When gaseous (CF3)2CHOH (name: hexafluoroisopropanol) is calculated with G0W0@ωB97X-D3(BJ)//ωB97X-D3(BJ) (remark: not checked against measurements), the binding energy of occupied level 18 (counted from the highest, with levels of like energy grouped) is 26.5 eV, the binding energy of occupied level 19 (counted from the highest, with levels of like energy grouped) is 33.8 eV and the binding energy of occupied level 20 (counted from the highest, with levels of like energy grouped) is 38.8 eV.

We ran G0W0@ωB97X-D3(BJ)//ωB97X-D3(BJ) on gaseous B(OiPr)3 (name: triisopropoxyborane) (remark: not checked against measurements) and found that its binding energy of occupied level 18 (counted from the highest, with levels of like energy grouped) is 22.5 eV, its binding energy of occupied level 19 (counted from the highest, with levels of like energy grouped) is 24.7 eV, its binding energy of occupied level 20 (counted from the highest, with levels of like energy grouped) is 30.9 eV and its binding energy of occupied level 21 (counted from the highest, with levels of like energy grouped) is 32.1 eV.